Simulation summary

CrTc9As19Te (space group Pm) / r2SCAN+rVV10 / net magnetic moment: 0.2 μB/atom
MgSeO3·3H2O (space group P213) / DFT (r2SCAN) / net magnetic moment: 0.0 μB/atom
MoTi15CuBi15O56 (space group C2) / DFT (r2SCAN) / net magnetic moment: 0.0 μB/atom
ZnBa2TeF4 (space group Pmn21) / DFT (r2SCAN) / net magnetic moment: 0.0 μB/atom
Cu2SrO2 (space group I41/amd) / optB86b-vdW / net magnetic moment: 0.0 μB/atom
Ba3P2Te6 (space group R-3c) / DFT (r2SCAN) / net magnetic moment: 0.0 μB/atom
Pt3SrO6 (space group Cmmm) / r2SCANh / net magnetic moment: 0.0 μB/atom
Li2SbF5 (space group Cm) / DFT (r2SCAN) / net magnetic moment: 0.0 μB/atom
Cu3KO4 (space group P4/mmm) / r2SCAN+U / net magnetic moment: 0.0 μB/atom
Ru2CoSi3 (space group P212121) / DFT (r2SCAN) / net magnetic moment: 0.2 μB/atom
Cr5B4 (space group P42/mmc) / DFT (r2SCAN) (remark: the magnetic order is undecided) / net magnetic moment: 0.1 μB/atom
ThNd6Se8 (space group Fm-3m) / DFT (r2SCAN) (remark: 4f moments left out) / net magnetic moment: 0.0 μB/atom
Ir10Cu2Au16Be12Cd2Al3 (space group Cm) / DFT (r2SCAN) / net magnetic moment: 0.0 μB/atom
Co2Ni8OsPt9 (space group I4/m) / DFT (r2SCAN) / net magnetic moment: 0.8 μB/atom
PdNiHf6 (space group Pm-3) / DFT (r2SCAN) / net magnetic moment: 0.0 μB/atom
ReLa2C (space group P4/mbm) / DFT (r2SCAN) / net magnetic moment: 0.0 μB/atom